Simulation summary

- Al(CH$_3$)$_2$Cl* → Al(CH$_3$)$_2$* + Cl* on Al/Co-terminated CoAl(110): optB88-vdW//rev-vdW-DF2 (remark: this method puts whole depositions too far uphill) reaction energy for separately adsorbed reactants and products -0.14 eV
- Ga$_2$Li$_3$ [R$\bar{3}$m, No. 166], r2SCAN structure: r2SCAN areal ballistic conductance for transport normal to the (0001) plane 0.426 ×10¹⁵ S/m², areal ballistic conductance for transport normal to the (10$\bar{1}$0) plane 0.498 ×10¹⁵ S/m², areal ballistic conductance for transport normal to the (11$\bar{2}$0) plane 0.495 ×10¹⁵ S/m², areal ballistic conductance for transport normal to the (10$\bar{1}$1) plane 0.482 ×10¹⁵ S/m²
- SiMe2Cl2 adsorbed on bare Si(100), with buckled dimers (p(2×2)), coverage 0.85 per nm², intact: rev-vdW-DF2//r2SCAN+rVV10 (remark: the same calculation in r2SCAN+rVV10 missed its lab check; at best metastable, as a reacted form is lower in r2SCAN+rVV10) adsorption energy, defined as E(adsorbate/surface) − E(surface) − E(free adsorbate) -0.58 eV
- hydrogen interstitial (H_i) in a-In-Ga-Zn-O with In:Ga:Zn = 2:1:1, 171-atom sample no. 3: HSE06 + transition-state theory with r2SCAN prefactors (remark: a learned potential made the glass; the activation energy is too high, to judge by measurements) log10 of the defect diffusion coefficient in cm²/s for charge state +1 at 100 °C -19.7, log10 of the defect diffusion coefficient in cm²/s for charge state +1 at 200 °C -15.5, log10 of the defect diffusion coefficient in cm²/s for charge state +1 at 300 °C -12.8, log10 of the defect diffusion coefficient in cm²/s for charge state +1 at 400 °C -10.9
- reduced-density amorphous InGaZnO$_4$ (ρ = 5.53 g cm⁻³), In atom (bonded to 6 O; 3.55 Å from the defect) at interstitial H (charge +1; as a hydroxyl; nearest metals Zn at 2.3 Å, Zn at 2.4 Å, In at 2.5 Å, Ga at 2.7 Å and Ga at 3.4 Å): LAK on r2SCAN geometries (remark: such values missed their lab check, which had only other elements; a learned potential made the glass) C_Q(¹¹⁵In) 160 MHz
- the (413) twin boundary in C11b MoSi2: PBEsol (remark: not checked against measurements) work of separation (W$_{sep}$) 3.37 J m⁻²
- reaction producing Zn(OH)(OOH)(H$_2$O)$_2$ plus Zn(OH)$_2$(H$_2$O)$_2$ from Zn(OH)(OZn(OH)(H$_2$O)$_2$)(H$_2$O)$_2$ and H$_2$O$_2$ in aqueous medium, undissociated molecules at 1 mol/L in pure water, no explicit solvent: LC-ωPBE-D3(BJ)/SMD//B3LYP-D4 (remark: checked against only a few measurements) reaction free energy at 25 °C 62.0 kJ/mol
- cuprite (Cu$_2$O), Zn$_{Cu}$ defect, in its lowest form at each charge: r2SCAN (remark: the supercell may bias an open shell's anisotropy; not checked against measurements) lowest (most negative or least positive) strain derivative of the formation energy among defect orientations, (001) biaxial tension, q = 0 -23 meV/%, (dE_f/dε_∥)_max over orientations, (001) biaxial strain, tension positive, q = 0 7 meV/%, strain derivative of the defect formation energy for uniaxial stress along [110] (tensile strain positive), charge state 0, minimum over defect orientations -14 meV/%, rate of change of the formation energy with uniaxial-stress tensile strain along [110], q = 0, highest value over orientations 5 meV/%